Task: estimate the r²SCAN+D3(BJ)-ATM result for a Sn atom occupying a vanadium lattice site in corundum-type vanadium(III) oxide in R$\bar{3}$c (sublattice concentration 1/16) (remark: doubtful: it includes the strain energy of another functional's geometry).
Answer: substitution energy 3.3 eV

Q: What does PET-OMat-S (machine-learned potential) give for CoPt$_{4}$Ni in P4/mmm?
A: The volume is 14 Å³ per atom.

Q: What does MACE-MPA-0 (machine-learned potential) give for LaSc3Co4Ge2Si2 in I4mm (remark: doubtful: it relaxed to a cell whose proportions differ from the given one's by over 8%)?
A: The bulk modulus is 81 GPa.

Q: What does rVV10 give for Nb₃ReSe₈ in Cm?
A: The calculated band gap is 0.0 eV.

Q: What does rVV10 give for ZrSnS$_{2}$Se$_{2}$ in Pmn2$_{1}$?
A: The volume is 25 Å³ per atom.

Task: estimate the LDA result for the TiPdGe(11$\bar{2}$0) surface in P6$_{3}$mc (8.4 Å thick layer).
Answer: work function 4.6 eV

Q: What does r2SCAN give for CaPd$_{3}$S$_{4}$ in Pm$\bar{3}$n?
A: The calculated gap between filled and empty levels is 0.000 eV.

Task: estimate the r²SCANh result for a neutral H vacancy in KBaCoH6 in F-43m (36-atom cell).
Answer: calculated widest gap near the Fermi level 2.272 eV, calculated gap between filled and empty levels 2.272 eV, net spin moment of the cell 1 μB and largest spin moment on one atom 0.808 μB

Task: estimate the HSE06 result for the Cd$_{4}$SnSe$_{5}$(100) surface in I4/mmm (8.0 Å thick layer) (remark: doubtful: it includes the strain energy of another functional's geometry).
Answer: surface energy 0.2 J/m²

Q: What does r²SCAN+D3(BJ) give for an As atom occupying a S lattice site (site 8 of 8) in Hf$_{2}$ZrTiS$_{8}$ in P1 (sublattice concentration 1/16) (remark: doubtful)?
A: The substitution energy is 3.0 eV.

Task: estimate the rev-vdW-DF2 result for neutral H in an interstitial position in VRuCoSi$_{3}$ in R3m (supercell size: 24 atoms, reference: pure elements) (remark: doubtful: it includes the strain energy of another functional's geometry).
Answer: formation energy 0.4 eV

Task: estimate the r²SCAN+rVV10 result for the beta-sodium gallate(010) surface (3.6 Å thick layer).
Answer: surface energy 1.3 J/m²

Q: What does LDA give for the SiGe(010) surface in Cm (5.9 Å film with H-terminated surfaces)?
A: The ionization energy is 4.7 eV.

Q: What does HSE06+D3 give for a freestanding sheet of Sb$_{4}$STe$_{5}$ in Cm (layer number N = 1)?
A: The calculated smallest direct gap is 1.207 eV.

Task: estimate the r2SCAN result for Co2Ni3Pd3 in P2/m.
Answer: density of states within about 0.4 eV of the Fermi level 1.003 states/eV per atom, spin polarisation near the Fermi level -70.76 % and largest spin moment on one atom 2.035 μB

Task: estimate the HSE06 result for K$_{4}$ThSe$_{4}$ in P$\bar{1}$.
Answer: lattice constant a 4.516 Å, lattice constant b 8.149 Å, lattice constant c 9.990 Å, density 3.473 g/cm³, mean distance to the nearest neighbour 3.050 Å and mean distance from K to its 4 nearest neighbours 3.241 Å